## yttrium aluminum garnet (YAG), Br_O defect
r2SCAN results
Bader charge of the Br atom in charge state +5: 1.05 e
Bader charge of the Br atom in charge state +4: 0.44 e
Bader charge of the Br atom in charge state +2: -0.71 e
Bader charge of the Br atom in charge state +1: -0.79 e

## CH2CHCH* → CHCHCH* + H* on the Si-terminated Mo5Si3(110) surface
rev-vdW-DF2 results
remark: this method missed its lab check
energy barrier for the surface reaction from the adsorbed initial state: 0.89 eV

## substitutionally As-doped HfS2 (P-3m1, 2.08% of S sites, 6.2×10²⁰ cm⁻³), ordered uncharged dopants in a bulk layered crystal, r2SCAN+rVV10-optimized lattice of the undoped material, spin-orbit effects ignored
HSE06 on r²SCAN+rVV10 geometries results
remark: not checked against measurements; the valence band edge is ill-defined
theoretical band center of the lowest spin-minority impurity band in the band gap, measured from the valence band maximum: 0.10 eV
theoretical onset of the lowest minority-spin impurity band in the gap relative to E_VBM: 0.02 eV
theoretical upper band edge of the lowest minority-channel dopant band within the bandgap, referenced to the VBM: 0.30 eV
fractional occupancy of the lowest in-gap impurity band in the minority spin channel: 100 %
arsenic share of the lowest minority-spin impurity-derived band in the band gap: 26 %
proportion of the lowest in-gap impurity band localised on the neighbours of As (minority spin): 16 %

## a-In-Ga-O (cation ratio In:Ga = 1:2), O atom (bonded to 3 Ga; to 1 In and 2 Ga without the defect; 2.62 Å from the defect) at interstitial H (charge -1; as a hydroxyl; nearest metals Ga at 2.4 Å, Ga at 2.6 Å, In at 2.7 Å, Ga at 2.9 Å and In at 2.9 Å)
HSE06 on r²SCAN geometries results
remark: such values missed their lab check; a learned potential made the glass; metals trap two of the electrons, and in HSE06 such forms are almost never as stable as charge +1; includes a lasting rearrangement of the glass
¹⁷O quadrupole coupling constant (C_Q): 4.49 MHz